PBEsol run on ZnCdMg2Se4 [P4/mmm, No. 123], -2.25% equibiaxial strain in (110), other strain components zero finished: energy relative to the unstrained cell = 11.31 meV/atom, mean in-plane stress, positive in tension = -4.171 GPa
PET-OMat-S (machine-learned potential) run on NbTi2N3 [I4/mmm, No. 139], +2.25% (001) biaxial strain finished: energy relative to the unstrained cell = 17.74 meV/atom, mean in-plane stress, positive in tension = 11.85 GPa
PBEsol run on rhombohedral LaGaO3 [R-3c], -0.75% biaxial strain in the (0001) plane finished: energy relative to the unstrained cell = 1.690 meV/atom, mean in-plane stress, positive in tension = -2.824 GPa
PBE+D3 run on HgCd3Se2Te2 [Pmm2, No. 25], -1% (001) biaxial strain finished: energy relative to the unstrained cell = 0.486 meV/atom, mean in-plane stress, positive in tension = -0.323 GPa
PBEsol run on GeSn5N8 [F-43m, No. 216], +3% axial strain along [001] at fixed cross-section finished: energy relative to the unstrained cell = 9.266 meV/atom, uniaxial stress, positive in tension = 7.882 GPa
PBEsol run on cadmium sulfide [P63mc, No. 186], +1.5% uniaxial strain parallel to [0001] finished: energy relative to the unstrained cell = 1.119 meV/atom, uniaxial stress, positive in tension = 1.063 GPa
PW91 run on pyrite-type iridium oxide, +2% (111) biaxial strain finished: energy relative to the unstrained cell = 13.47 meV/atom, mean in-plane stress, positive in tension = 10.41 GPa
MACE-MPA-0 (machine-learned potential) run on In3Ag5Cu2 [Pm, No. 6], +1.5% (001) biaxial strain finished: energy relative to the unstrained cell = 1.825 meV/atom, mean in-plane stress, positive in tension = 1.002 GPa
PET-OMAD-S (machine-learned potential) run on Sn2Cu3Ag3 [Pm, No. 6], +1.5% axial strain along [010] at fixed cross-section finished: energy relative to the unstrained cell = 1.670 meV/atom, uniaxial stress, positive in tension = 2.100 GPa
r²SCAN+D3(BJ) run on boron thiophosphate [I222, No. 23], +3.6% (001) biaxial strain (remark: doubtful) finished: energy relative to the unstrained cell = 14.92 meV/atom
PBE+D3(BJ) run on bismuth telluride [R-3m, No. 166], -2.25% equibiaxial strain in (0001), other strain components zero finished: energy relative to the unstrained cell = 11.66 meV/atom, mean in-plane stress, positive in tension = -2.441 GPa
PET-OMAD-S (machine-learned potential) run on barium calcium tungstate [I4/m, No. 87], +2.4% equibiaxial strain in (110), other strain components zero finished: energy relative to the unstrained cell = 14.08 meV/atom, mean in-plane stress, positive in tension = 6.003 GPa